Calculated properties

Task: estimate the DFT-HSE06 result for AgAsSe (space group P21).
Answer: computed electronic band gap 0.0 eV

Task: estimate the DFT-r2SCAN result for Sr11Ru4O24 (space group I41/a).
Answer: energy above the convex hull 8 meV per atom, cohesive energy of the solid 5.16 eV atom⁻¹ and mass per unit volume 5.36 g/cm3

Task: estimate the DFT-r2SCAN result for the 193Ir Mössbauer spectrum of Ti2NiIr2AgAl2 (space group P-4m2).
Answer: mean isomer shift δ with respect to metallic iridium 1.24 mm/s

Task: estimate the DFT-r2SCAN result for BaPt2Zn3 (space group P6/mmm).
Answer: unscreened Drude plasma energy 5.55 eV, lowest principal unscreened plasma frequency 4.32 eV, lowest plasmon frequency 10.05 eV, Q_LSP (−ε′/ε″) at 633 nm 1.0, opaque-surface solar absorptance α_sol 34 % and visible light transmittance of a 10 nm film 48 %

Q: What does DFT-r2SCAN give for LaNb2Ni9 (space group R-3m)?
A: The average volume per atom is 13 Å^3/atom.

Task: estimate the DFT-r2SCAN result for NaErP2S6 (space group P-1) (remark: 4f levels left out).
Answer: bandgap pressure coefficient αP -15.0 meV/GPa, computed band gap volume deformation potential 0.44 eV and hydrostatic bulk modulus 29.2 GPa

Task: estimate the DFT-r2SCAN result for YCuAuSi2 (space group I-4m2).
Answer: lightness (L*) 74, CIELAB a* 5, b* (CIELAB color) -1 and chroma C* 5

Task: estimate the r2SCAN+U+rVV10 result for NaTlFeBr5 (space group C2/c).
Answer: magnitude of the Fe spin magnetic moment with spin-orbit coupling 3.89 Bohr magnetons

Q: What does DFT-r2SCAN give for TaNbGe2As2 (space group P4mm)?
A: The ⟨ε2^inter⟩ (800–2500 nm) is 14.

Q: What does r2SCAN+rVV10 give for K3BiBr6 (space group P21/c)?
A: The average atomic basin volume of potassium from Bader analysis is 22.1 Å3, the average atomic basin volume of bismuth from Bader analysis is 21.7 Å3 and the average atomic basin volume of bromine from Bader analysis is 43.8 Å3.

Task: estimate the r2SCAN+rVV10 result for La8GeSe4S3 (space group R-3m).
Answer: average atomic basin volume of lanthanum from Bader analysis 23.2 Å3, average atomic basin volume of germanium from Bader analysis 34.3 Å3, average atomic basin volume of selenium from Bader analysis 33.1 Å3 and average atomic basin volume of sulfur from Bader analysis 28.7 Å3

Task: estimate the DFT-r2SCAN result for Sr3Sc2In9 (space group Immm).
Answer: lightness (L*) 79, CIELAB a* 2, b* (CIELAB color) 0.00 and chroma C* 2